Computed values

## Ni5Pd2Co7 (P3m1)
DFT (r2SCAN) results
DOS within ~0.4 eV of EF: 0.988 states/eV per atom
degree of spin polarisation around EF: -70.06 %
maximum local spin moment: 1.989 μ_B

## Hf2CuGa (Fm-3m), (110) surface, 6.9 Å film
DFT (PBEsol) results
γ_surf: 1.87 J/m²

## Pt2MnZr(100) slab (I4/mmm), thickness t = 6.0 Å
DFT-LDA results
calculated band-gap energy: 0.00 eV

## Zr2PS2 (R-3m)
BEEF-vdW results
DOS within ~0.2 eV of EF: 0.395 states/eV per atom
Voigt–Reuss–Hill shear modulus: 20.12 GPa
Hill Young's modulus EH: 50.89 GPa
C11: 140.8 GPa
C12: 37.26 GPa
C13: 8.77 GPa

## ZnInNO (Pmc21), (010) surface, 11.6 Å film
TM results
conduction band minimum below the vacuum level: 5.12 eV

## potassium niobium oxide (Amm2), Hf_K center, 16.7% Hf doping
TASK results
calculated maximum gap around the Fermi energy: 3.119 eV
calculated highest occupied to lowest unoccupied eigenvalue gap: 0.000 eV

## Ti2PBi(11-20) slab (P6_3/mmc), thickness t = 5.4 Å
vdW-DF2 results
calculated band-gap energy: 0.00 eV

## RhCu2In (I-4m2), (100) surface, 7.8 Å film
DFT (PBEsol) results
γ_surf: 1.66 J/m²

## Al3Rh (P6_3/mmc)
DFT (PBEsol) results
cell volume per atom: 15.1 Å³/atom

## Sn2Cu2Pd3Ni (Pmmm)
DFT (PBEsol) results
bulk elastic modulus: 165 GPa

## Ag2Au3Pt2 (C2/m)
DFT (PBEsol) results
cell volume per atom: 16.3 Å³/atom

## ZnAu2Mg4 (R-3m), Al_Zn center, substitution level 1/7
hybrid DFT (HSE06) results
substitution energy E_sub: 0.26 eV

## Zr2InSn (P4/mmm), neutral Sn vacancy, 32-atom cell, from the pure elements
PET-OMAD-S (machine-learned potential) results
formation energy: 2.49 eV

## Pd2Si (P4/nmm), Ge substituting for Si, 1 in 8
DFT-LDA results
DOS within ~0.4 eV of EF: 0.191 states/eV per atom

## CoZrBC(100) slab (P4/nmm), thickness t = 10.1 Å
SevenNet-0 (machine-learned potential) results
γ_surf: 2.22 J/m²

## GaRh2CaSi (P4/nmm), Cu_Ga center, substitution level 1/6
DFT (PBEsol) results
remark: doubtful: it relaxed to a cell whose proportions differ from the given one's by over 8%
DOS within ~0.4 eV of EF: 0.359 states/eV per atom